HSE06 gives a Zn_{Cu} center in BaMgCu2Si2 (space group P-3m1, #164) (Zn doping level: 25%) an average DOS within approximately ±0.4 eV of the Fermi level of 0.316 states/eV per atom.